Computed values

hybrid DFT (HSE06) gives MgCd3TeS2Se [Pm] (remark: doubtful: it includes the strain energy of another functional's geometry) an alloy formation enthalpy from the Pm parent compounds MgCd3S3Se and MgCd3Te3Se of 21.00 meV/atom.